Computed values

Crystal  System  Method  Remark  Intrinsic switching field from the maximum slope of the energy path, forward [MV/cm]  Intrinsic coercive field from the maximum slope of the switching path, backward [MV/cm]
Hf₀.₅Zr₀.₅O₂ (polar orthorhombic Pca2₁) doped with La on 6.25% of the cation sublattice and charge-balanced by vacancies on 1.56% of O sites  (001) film at -2% biaxial strain, one quasi-random Hf15Zr15La2O63 cell, uniform polarization reversal with oxygen crossing the cation planes, through Pbcm  r²SCAN+rVV10  this method missed its lab check; real films switch at far lower fields  17.6  15.8
Hf₀.₅Zr₀.₅O₂:(Ga,Ta) in the polar Pca2₁ phase, on 3.12% and 3.12% of cation sites respectively  stress-free, one quasi-random Hf15Zr15GaTaO64 cell, uniform polarization reversal through the tetragonal structure  DFT (LDA)  the same calculation in r2SCAN+rVV10 missed its lab check; real films switch at far lower fields  11.5  11.8
polar orthorhombic (Pca21) ZrO₂ with Ce on 6.25% of the cation sites  (111) film at -3% biaxial strain, one quasi-random Zr30Ce2O64 cell, uniform polarization reversal with the polar and spacer layers swapping roles  DFT-PBEsol  the same calculation in r2SCAN+rVV10 missed its lab check; real films switch at far lower fields  8.1  8.1
ZrO₂ (polar orthorhombic Pca2₁) doped with Sm on 6.25% of the cation sublattice and charge-balanced by vacancies on 1.56% of O sites  stress-free, one quasi-random Zr30Sm2O63 cell, uniform polarization reversal with oxygen crossing the cation planes, through Pbcm  r²SCAN+rVV10  this method missed its lab check; real films switch at far lower fields  14.6  14.0